{"compound": "elpasolite Cs2F6KY", "method": "r2SCAN meta-GGA", "theoretical density [g/cm³]": 4.01, "energy above the convex hull of competing phases [meV per atom]": -15, "cohesive energy (E_coh) [eV atom⁻¹]": 4.76}
{"compound": "tetragonal GaLiO4Si", "space_group": "No. 82", "method": "r2SCAN meta-GGA", "theoretical density [g/cm³]": 3.39}
{"compound": "tetragonal B2BaCRh2", "space_group": "No. 139", "method": "DFT (PBE)", "theoretical density [g/cm³]": 7.52, "energy above the convex hull of competing phases [meV per atom]": 212, "cohesive energy (E_coh) [eV atom⁻¹]": 5.82, "total DOS at the Fermi energy [per eV per atom]": 0.73}
{"compound": "tetragonal FeNbO6Sr2", "space_group": "No. 127", "method": "r2SCAN+U", "theoretical density [g/cm³]": 5.57, "energy above the convex hull of competing phases [meV per atom]": 12}
{"compound": "Cs2RbAlBr6", "space_group": "I4/m", "method": "r2SCAN+rVV10", "theoretical density [g/cm³]": 3.93, "cohesive energy (E_coh) [eV atom⁻¹]": 3.24}
{"compound": "hexagonal Ba2CsF9Li2Mg", "space_group": "No. 194", "method": "r2SCAN meta-GGA", "theoretical density [g/cm³]": 5.02, "cohesive energy (E_coh) [eV atom⁻¹]": 4.84}
{"compound": "hexagonal BBeZr", "space_group": "No. 187", "method": "r2SCAN meta-GGA", "theoretical density [g/cm³]": 5.23, "energy above the convex hull of competing phases [meV per atom]": 5, "cohesive energy (E_coh) [eV atom⁻¹]": 5.86, "total DOS at the Fermi energy [per eV per atom]": 0.35}
{"compound": "NiSe", "space_group": "P63/mmc", "experiment": "NiSe (phase not stated): density 7.2 g/cm³ (300 K), cohesive energy 728 kJ/mol, or 3.77 eV per atom (heats of formation)", "method": "r2SCAN meta-GGA", "theoretical density [g/cm³]": 7.05, "energy above the convex hull of competing phases [meV per atom]": 38, "cohesive energy (E_coh) [eV atom⁻¹]": 3.90, "total DOS at the Fermi energy [per eV per atom]": 0.05}
{"compound": "rhombohedral B2CuFeO6", "space_group": "No. 148", "method": "r2SCAN+U", "theoretical density [g/cm³]": 4.50, "energy above the convex hull of competing phases [meV per atom]": 42}
{"compound": "orthorhombic Au4Se3Tl2", "space_group": "No. 59", "method": "r2SCAN+rVV10", "theoretical density [g/cm³]": 10.58, "cohesive energy (E_coh) [eV atom⁻¹]": 3.36}
{"compound": "rhombohedral K2LiNi3O8", "space_group": "No. 166", "method": "r2SCAN meta-GGA", "theoretical density [g/cm³]": 3.81, "cohesive energy (E_coh) [eV atom⁻¹]": 4.08, "total DOS at the Fermi energy [per eV per atom]": 0.35}
{"compound": "rhombohedral CeIr4Ni", "space_group": "No. 160", "method": "r2SCAN meta-GGA", "theoretical density [g/cm³]": 16.53, "energy above the convex hull of competing phases [meV per atom]": 288, "cohesive energy (E_coh) [eV atom⁻¹]": 6.36, "total DOS at the Fermi energy [per eV per atom]": 0.79}
{"compound": "monoclinic Cr2GaNaO8", "space_group": "No. 12", "method": "r2SCAN meta-GGA", "theoretical density [g/cm³]": 3.43, "energy above the convex hull of competing phases [meV per atom]": -32, "cohesive energy (E_coh) [eV atom⁻¹]": 4.73}
{"compound": "hexagonal Be3Ge4Sc4", "space_group": "No. 187", "method": "r2SCAN meta-GGA", "theoretical density [g/cm³]": 4.51, "energy above the convex hull of competing phases [meV per atom]": 68, "cohesive energy (E_coh) [eV atom⁻¹]": 4.54, "total DOS at the Fermi energy [per eV per atom]": 0.51}
{"compound": "rhombohedral Cl3Cr", "space_group": "No. 148", "experiment": "Cl3Cr (hexagonal): density 2.87 g/cm³ (298 K)", "method": "r2SCAN+U", "theoretical density [g/cm³]": 2.78, "energy above the convex hull of competing phases [meV per atom]": -294}
{"compound": "NiFe2F7", "space_group": "C2", "method": "r2SCAN+U", "theoretical density [g/cm³]": 4.25, "energy above the convex hull of competing phases [meV per atom]": 73}